First-principles data

Sr7Mg16NiP16 in Cm, monoclinic by r2SCANh -> density 2.82 g/cm³, energy above competing phases 63 meV/atom
sodium hexabromorhenate(IV) (Na2ReBr6) in R-3, rhombohedral by r2SCAN+rVV10 -> density 4.63 g/cm³, energy above competing phases -19 meV/atom, cohesive energy 3.17 eV/atom
Sc3InS6 in I4_1/amd, tetragonal by r2SCAN meta-GGA -> density 3.19 g/cm³, energy above competing phases 13 meV/atom, cohesive energy 5.03 eV/atom
Cu2CdSnSe3S in Cm, monoclinic by r2SCAN meta-GGA -> density 5.51 g/cm³, energy above competing phases 14 meV/atom, cohesive energy 3.30 eV/atom
tetrafluorobenzoquinone (C6O2F4) in P2_1/c, monoclinic by r2SCAN+rVV10 -> density 2.18 g/cm³, energy above competing phases 407 meV/atom, cohesive energy 5.39 eV/atom
ZnIn2GeN4 in I-42m, tetragonal by r2SCAN meta-GGA -> density 6.56 g/cm³, energy above competing phases 45 meV/atom, cohesive energy 3.82 eV/atom
AgCd8Zn23Te32 in P-42m, tetragonal by r2SCAN+rVV10 -> density 5.76 g/cm³, energy above competing phases 20 meV/atom, cohesive energy 2.57 eV/atom, states at Fermi level 0.19 per eV per atom
GaSbO2 in P63/mmc, no spin by r2SCAN meta-GGA -> density 6.82 g/cm³, cohesive energy 4.16 eV/atom, states at Fermi level 0.131 per eV per atom
ZnBeTe2 in I-42d, tetragonal by r2SCAN+rVV10 -> density 5.43 g/cm³, energy above competing phases 5 meV/atom, cohesive energy 3.12 eV/atom
ZnSc11W12O48 in P1, triclinic by r2SCANh -> density 7.10 g/cm³, energy above competing phases 35 meV/atom
HfRhGe in Pnma by r2SCAN meta-GGA -> density 12.02 g/cm³, energy above competing phases -83 meV/atom, cohesive energy 6.19 eV/atom, states at Fermi level 0.63 per eV per atom
PdHfTe2 in P21/c by r2SCAN+rVV10 -> density 8.35 g/cm³, energy above competing phases 42 meV/atom, cohesive energy 4.84 eV/atom
C40 tantalum disilicide by r2SCAN meta-GGA -> density 9.11 g/cm³, energy above competing phases -104 meV/atom, cohesive energy 6.22 eV/atom, states at Fermi level 0.31 per eV per atom [measured: density 9.1 g/cm³ (C40)]
Ti2SiN in P6_3/mmc, hexagonal by r2SCAN meta-GGA -> density 4.68 g/cm³, energy above competing phases 59 meV/atom, cohesive energy 6.01 eV/atom, states at Fermi level 0.33 per eV per atom
YTiP in P4/nmm, tetragonal by r2SCAN+rVV10 -> density 4.95 g/cm³, energy above competing phases 7 meV/atom, cohesive energy 5.52 eV/atom, states at Fermi level 0.53 per eV per atom
BaW2O6 in Cmcm, orthorhombic by HSEsol -> density 8.12 g/cm³, energy above competing phases 54 meV/atom